We ran r²SCAN on B$_{3}$O$_{3}$N [R32] and found that its ρ$_{calc}$ is 2.35 g/cm³, its energy above the convex hull of competing phases is 95 meV/atom and its cohesive energy E$_{c}$ is 6.67 eV per atom.

When Li$_{2}$Be$_{3}$GeN$_{4}$ [R3m] is calculated with r²SCAN, the G is 61 GPa and the Young's modulus (Y) is 159 GPa.

We ran r²SCAN+rVV10 on Cs$_{2}$Zr(PO$_{4}$)$_{2}$ [P$\bar{3}$m1] and found that its ρ$_{calc}$ is 3.78 g/cm³, its energy above the convex hull of competing phases is -31 meV/atom and its cohesive energy E$_{c}$ is 5.74 eV per atom.

When Nb2CoRhB2 [P21/m, #11] is calculated with r²SCAN, the bulk modulus K is 278 GPa.